Within PBE+D3, Bi4SeS4Te (Cm) is found to have a V/N of 28 Å³/atom.